1. clean Ru(0001), reaction Ru(tmm)(CO)3 → Ru(tmm)(CO)2* + CO* (Ru(tmm)(CO)3 = tricarbonyl(trimethylenemethane)ruthenium) at a full inhibitor layer of pyridine (bound by pyridine → pyridine*; 2.5 per nm²), in-plane cell area 1.57 nm²: rev-vdW-DF2//r2SCAN+rVV10 (remark: not checked against measurements; the inhibitors move aside, over an unknown barrier) ΔE_rxn (separated reactants → adsorbed products) -0.61 eV
2. bare Mo(110), reaction MoO2Cl2 → MoO2Cl* + Cl* at a full inhibitor layer of pivalic acid (bound by tBuCOOH → C5H9O* + O* + ½ H2; 2.6 per nm²), 1.54 nm² cell: optB88-vdW//r2SCAN+rVV10 (remark: not checked against measurements) ΔE_rxn (separated reactants → adsorbed products) -1.16 eV